an O vacancy with added 2 F near the interface of amorphous HfO2 on amorphous SiO2, 0.3 Å into the amorphous HfO2 from interface 1 | HSE06 hybrid DFT (remark: one site in one model; a lower structure may be missing; not checked against measurements) | EB (bound if positive) relative to 2 separate interstitial F atoms at 4.8 Å in a-SiO2, for EF = E_VBM(a-HfO2) 5.55 eV